At the MACE-MPA-0 (machine-learned potential) level, HfZr₄MoSi₄ [P4/m, No. 83] shows an E_f of -0.8 eV atom⁻¹.
According to PBEsol+D3(BJ), Cu7Ag2 [P-31m] (remark: doubtful: it includes the strain energy of another functional's geometry) has an E_f of 0.1 eV atom⁻¹.
At the HSE06 hybrid DFT level, Mo₆NiGa [Pm3̄, No. 200] (remark: doubtful: it includes the strain energy of another functional's geometry) shows an E_f of 0.0 eV atom⁻¹.
According to DFT (PBEsol), FeCo₄Pt [P6/mmm, No. 191] has an E_f of 0.0 eV atom⁻¹.
According to TPSS, SrRhO₆I [P312, No. 149] (remark: doubtful: it includes the strain energy of another functional's geometry) has an E_f of -1.2 eV atom⁻¹.
According to DFT (PBEsol), Ca₂VInAl₂S₈ [P4̄2m, No. 111] has an E_f of -1.2 eV atom⁻¹.
According to DFT (PBEsol), HfNb₂Ta₆C₆ [Immm, No. 71] has an E_f of -0.7 eV atom⁻¹.
According to DFT (PBEsol), cubic titanium dioxide [Fm3̄m, No. 225] has an E_f of -2.9 eV atom⁻¹. Experiment gives TiO2 (phase not stated) a formation enthalpy of -944.7 kJ/mol (298 K).
According to DFT (PBEsol), MgHg2Te3 [Cc] has an E_f of -0.4 eV atom⁻¹.
According to MACE-MPA-0 (machine-learned potential), HfIr₂NiGe₂ [P4̄m2, No. 115] has an E_f of -0.3 eV atom⁻¹.
At the SCAN+rVV10 level, CH₃PbNO [Pnma, No. 62] (remark: doubtful: it includes the strain energy of another functional's geometry) shows an E_f of 0.0 eV atom⁻¹.
According to DFT-LDA, TiTaO4 [I-4m2] (remark: doubtful: it includes the strain energy of another functional's geometry) has an E_f of -3.2 eV atom⁻¹.
According to SevenNet-l3i5 (machine-learned potential), NiPt₃Se₄ [Fmmm, No. 69] has an E_f of -0.3 eV atom⁻¹.
At the r2SCAN meta-GGA level, Ga6AlN2As5 [Cm] shows an E_f of -0.4 eV atom⁻¹.
At the HSE06 hybrid DFT level, Mg₃NbIr₄ [I4₁/amd, No. 141] (remark: doubtful: it includes the strain energy of another functional's geometry) shows an E_f of -0.6 eV atom⁻¹.
According to DFT (PBEsol), C₂H₆Cl₂STe [P2₁, No. 4] (remark: doubtful: it includes the strain energy of another functional's geometry) has an E_f of -0.3 eV atom⁻¹.
According to r2SCAN meta-GGA, LaZrNi₂Ge₂ [P3̄m1, No. 164] has an E_f of -0.8 eV atom⁻¹.
At the r2SCAN+rVV10 level, NbHf₂Se₂Te₄ [P3m1, No. 156] shows an E_f of -0.8 eV atom⁻¹.
At the DFT (PBEsol) level, NaCuFeTeSe [P3m1, No. 156] shows an E_f of -0.3 eV atom⁻¹.
According to rMS-RPBEl, Hf₂ZrSe₆ [R3̄, No. 148] (remark: doubtful: it includes the strain energy of another functional's geometry) has an E_f of -1.3 eV atom⁻¹.
According to SG4, MgHg4Zn2Se7 [Imm2] has an E_f of -0.4 eV atom⁻¹.
At the DFT-LDA level, TaS2 [Pa-3] shows an E_f of -1.0 eV atom⁻¹. In experiments on TaS2 (hexagonal), the formation enthalpy is -354 kJ/mol (298 K).
At the DFT (PBEsol) level, PtCo₂ [Fd3̄m, No. 227] shows an E_f of 0.0 eV atom⁻¹.
According to DFT-LDA, dicalcium plumbide (Ca₂Pb) [Pnma, No. 62] (remark: doubtful: it relaxed to a cell whose proportions differ from the given one's by over 8%) has an E_f of -0.7 eV atom⁻¹. In experiments on it, the formation enthalpy is -215.6 kJ/mol.